{"compound": "LuPt2Ge", "space_group": "Pnma", "method": "DFT-r2SCAN", "incompressibility [GPa]": 155}
{"compound": "1T'-tantalum ditelluride", "space_group": "C2/m", "system": "(20-1) slab", "method": "r2SCAN+D4", "E_vac − E_F [eV]": 4.88}
{"compound": "fcc lanthanum", "expt.": "density = 6.17 g/cm³ (β, 293 K); La (P63/mmc): cohesive energy = 103.1 kcal/mol, or 4.471 eV per atom (heat of vaporization at 0 K)", "method": "DFT-r2SCAN", "density [g/cm³]": 6.25, "decomposition energy ΔE_d (compound minus competing phases) [meV atom⁻¹]": 12, "cohesive energy per atom [eV atom⁻¹]": 3.92, "density of states at the Fermi level [per eV per atom]": 1.97}
{"compound": "CuMg2InS4", "space_group": "Pmn21", "method": "DFT-HSE06", "formation energy [eV atom⁻¹]": -1.10}